1. amorphous InGaZnO4 of low density (4.75 g/cm³), O atom (neighbours In at 2.04 Å (which has 4 O), In at 2.13 Å (5 O), In at 2.18 Å (6 O); 3.41 Å from the defect) at an O vacancy (charge +1; the missing O was bonded to 3 In; nearest metals In at 2.1 Å, In at 2.3 Å, In at 2.5 Å, Ga at 3.2 Å and Zn at 3.6 Å): LAK on r2SCAN geometries (remark: not checked against measurements; a learned potential made the glass; it may ionize in a larger cell; this form is never the stable one in HSE06) isotropic ¹⁷O hyperfine coupling -53.5 MHz, principal ¹⁷O hyperfine value (smallest in size) -49.2 MHz, principal ¹⁷O hyperfine value (middle in size) -49.4 MHz, principal ¹⁷O hyperfine value (largest in size) -62.0 MHz